Calculated properties

At the PET-OMAD-S (machine-learned potential) level, α-Ti (P63/mmc) (+1.5% biaxial strain in the (10-10) plane) shows an elastic strain energy of 3.883 meV per atom and an average in-plane normal stress (+ tensile, − compressive) of 2.186 GPa.

According to MACE-MPA-0 (machine-learned potential), trigonal GaSnSb (P-3m1) (-3% [1-100] uniaxial strain) has an elastic strain energy of 4.033 meV per atom and a stress along the uniaxial loading direction (positive for tension) of -1.336 GPa.

At the PBEsol level, B1 ZnO (-1.5% [111] uniaxial strain) shows an elastic strain energy of 1.537 meV per atom and a stress along the uniaxial loading direction (positive for tension) of -3.215 GPa.

According to r²SCAN, trigonal SrPtTeO6 (P312) (-1.5% (0001) biaxial strain) has an elastic strain energy of 5.616 meV per atom and an average in-plane normal stress (+ tensile, − compressive) of -4.239 GPa.